Calculated properties

We ran HSE06 hybrid DFT on a Fe substitutional on Ga (Fe(Ga)) in wurtzite GaN (remark: a charge may not be stable; this method missed its lab check) and found that its upper limit of the stable charge-state range is 1 e.
We ran r²SCAN with HSE06 band edges on an interstitial Au atom (Au(i)) in rock-salt MgO (remark: a further charge may be stable; a lower state may be missing) and found that its upper limit of the stable charge-state range is 3 e and its minimum stable charge state is -1 e.
When substitutional Zn on the Mo site in freestanding 2H-MoTe2 monolayer is calculated with HSE06 hybrid DFT (remark: a charge is only barely stable), the largest stable q (signed) is 1 e and the lowest stable charge state is -2 e.
When I on Te's site in ZnTe in F-43m is calculated with HSE06 hybrid DFT (remark: this method missed its lab check), the upper limit of the stable charge-state range is 1 e and the minimum stable charge state is -1 e.